O vacancy near an interface of the Hf$_{0.5}$Zr$_{0.5}$O$_2$/SiO$_2$/Si(001) stack, 4.6 Å into the amorphous Hf0.5Zr0.5O2 from interface 2, the first interface of SiO2 with Hf0.5Zr0.5O2, at a site bonded to 2 Hf + 1 Zr, Fermi level at the VBM of Si, against O2 molecules
functional: r²SCAN
remark: one site in one model; not converged with the cell's size; not checked against measurements
E^f (q = +1): 5.28 eV

interstitial H in a non-crystalline In-Mg-Zn mixed oxide (In:Mg:Zn = 3:1:2 by moles of metal), averaged over sites, E$_F$ = CBM, ½H$_2$ reference
functional: HSE06 (relaxed in HSE06)
remark: a learned potential made the glass; not checked against measurements
defect formation energy E^f[X^q] for q = +1: -0.80 eV
formation energy in charge state -1 (hydride configurations only for charge -1): 1.11 eV

interstitial O near the a-HfO$_2$/a-Al$_2$O$_3$ interface, 1.8 Å deep in amorphous HfO$_2$ measured from interface 1, +2 state with 2 Al and 1 O neighbours, -2 state with 4 Al neighbours, E$_F$ = E$_{VBM}$ of a-HfO$_2$, relative to free O$_2$ molecules
functional: HSE06
remark: one site in one model; not converged with the cell's size; its depth differs with its charge; not checked against measurements
E^f (q = -1): 3.19 eV
E^f (q = -2): 4.45 eV

SiH$_2$CH$_3$ on Co/Si-terminated CoSi(100) + 0.6 iPr-dad/nm² precoverage, 1.56 nm² cell, iPr-dad: 1,4-diisopropyl-1,4-diazabutadiene
functional: RPBE//rev-vdW-DF2
remark: the same calculation in rev-vdW-DF2 missed its lab check on clean surfaces
E$_f$ [CH$_4$(g)/SiH$_4$(g)/H$_2$(g) reference]: -0.28 eV